First-principles data

## [Zn(C2H5O7P2)(H2O)4]⁻(aq), octahedral, singlet, ligand bound by 2 phosphoryl O, protonated at alcohol O and phosphoryl O; ligand, in any protonation state: 1-hydroxyethane-1,1-diphosphonate
B3LYP-D4/C-PCM with 12 explicit outer waters results
avg. d(Zn–O_phosphoryl): 2.109 Å
average Zn–OH₂ bond length: 2.150 Å
hydrogen-bond number NHB (donor: solute, acceptor: outer waters): 5
nHB accepted from outer-shell waters: 9

## [Zn(HPO4)(H2O)5] species in an aqueous medium, octahedral, singlet, ligand bound by 1 phosphoryl O, protonated at phosphoryl O; ligand, in any protonation state: phosphate
B3LYP-D4/C-PCM with 12 explicit outer waters results
avg. d(Zn–O_phosphoryl): 2.066 Å
average Zn–OH₂ bond length: 2.165 Å
hydrogen-bond number NHB (donor: solute, acceptor: outer waters): 9
nHB accepted from outer-shell waters: 9